Task: estimate the LDA result for antipolar orthorhombic (Pbca) ZrO2 with Ga on 3.12% of the cation sites and V on 3.12% of the cation sites (stress-free, one quasi-random Zr30GaVO64 cell) (remark: not checked against measurements).
Answer: short lattice constant of the pseudocubic cell 4.971 Å, intermediate edge length of the pseudocubic cell 5.016 Å and longest pseudocubic axis 5.187 Å

Q: What does PBEsol give for the band of the O-H stretch of weakly hydrogen-bonded OH bonded to Si (one mode per cell) at the reacting site before the step O-H* + O-HfI3* → (O)2HfI2* + HI (earlier: HfI4 binds at O-H and loses I as HI) on amorphous SiO2 with 4.1 OH per nm² (1.5 nm² cell) (remark: not checked against measurements; one small patch, and a learned potential made the glass; rough, from few k-points)?
A: The infrared band strength per cell, summed over the two in-plane axes is 710 km/mol.

Task: estimate the HSE06 + transition-state theory with r²SCAN prefactors result for hydrogen interstitial defect in a-Sn-Zn-O, Sn/Zn = 1/2 (S6 (154-atom structural model)) (remark: a learned potential made the glass; the activation energy is too high, to judge by measurements on In-Ga-Zn oxides).
Answer: base-10 logarithm of the defect diffusivity in cm²/s at 100 °C in the +1 charge state -16.9, base-10 logarithm of the defect diffusivity in cm²/s at 200 °C in the +1 charge state -13.4, base-10 logarithm of the defect diffusivity in cm²/s at 300 °C in the +1 charge state -11.3 and base-10 logarithm of the defect diffusivity in cm²/s at 400 °C in the +1 charge state -9.8

Task: estimate the r²SCAN+rVV10 result for the band of the bend of OH bonded to Hf (one mode per cell) at the reacting site before the step O-H* + MoF6 → O-MoF5* + HF on OH-covered monoclinic HfO2(-111) (2.3 terminal OH nm⁻², 2.3 bridging OH nm⁻²) (computational cell 1.3 nm² in area) (remark: not checked against measurements; other bonds also changed, which the equation doesn't show).
Answer: IR band intensity per simulation cell (electric field along the surface normal) 24 km/mol

Q: What does r2SCAN give for an O atom (bonded to 4 In; 3.17 Å from the defect) at an O vacancy (charge +2; the missing O was bonded to 2 In and 1 Ga; nearest metals Ga at 2.1 Å, In at 2.2 Å, In at 2.3 Å, In at 3.1 Å and Zn at 3.4 Å) in In-Ga-Zn oxide (amorphous, 3:1:1 metal atomic ratio) (remark: not checked against measurements; a learned potential made the glass; without the cell's charged background, about 0.2 eV higher per unit of positive charge; with the core hole its sign may differ)?
A: The initial-state chemical shift of the O 1s binding energy from its mean in the defect-free film is 0.08 eV and the initial-state ΔBE(O 1s) vs. the same atom without the defect is -0.04 eV.

Q: What does r²SCAN-D4//ωB97X-D3(BJ) give for the reactant complex of the gas-phase ligand exchange Al(CH3CH(CH3)O)(CH3)2 + In(CH3)3 → Al(CH3)3 + In(CH3CH(CH3)O)(CH3)2 (S = 0) (remark: not checked against measurements)?
A: The ΔH_298 with respect to the isolated reactants is -60.7 kJ/mol.

Task: estimate the LAK on r²SCAN geometries result for AlN (P63mc) with C on 1.39% of the Al sites (6.7×10²⁰ cm⁻³) (periodic array of neutral dopants, at the undoped r2SCAN lattice, site symmetry m, no spin-orbit coupling) (remark: not checked against measurements; another form is close in energy, and other methods may prefer it).
Answer: computed mean energy of the second-lowest majority-spin in-gap impurity band relative to the VBM 2.76 eV, computed lower edge of the second-lowest majority-spin in-gap impurity band relative to the valence band maximum 2.74 eV, computed top of the second-lowest majority-spin impurity band in the gap above the valence band edge 2.76 eV, filling of the second-lowest majority-spin dopant-induced band in the gap 100 %, share on C of the second-lowest majority-spin impurity band in the gap 51 % and contribution from atoms neighbouring the C impurity to the second-lowest-lying majority-spin defect band in the gap 24 %

Task: estimate the r2SCAN result for an O atom (bonded to 1 In and 3 Zn; 3.34 Å from the defect) at interstitial H (charge -1; as a hydroxyl; nearest metals Zn at 2.5 Å, In at 2.5 Å, Zn at 2.6 Å, In at 2.7 Å and Zn at 2.7 Å) in amorphous In-Zn-O with In:Zn = 1:3 (remark: not checked against measurements; a learned potential made the glass; it may ionize in a larger cell; metals trap two of the electrons, and in HSE06 such forms are almost never as stable as charge +1; without the cell's charged background, about 0.2 eV higher per unit of positive charge; with the core hole its sign may differ).
Answer: initial-state chemical shift of the O 1s binding energy from its mean in the defect-free film -0.53 eV and initial-state ΔBE(O 1s) vs. the same atom without the defect -0.42 eV